First-principles data

Within DFT-PBEsol, Ba4Tl3InBi4 (Cm) is found to have a lowest optical phonon at the zone centre (negative if imaginary) of 33.00 cm⁻¹.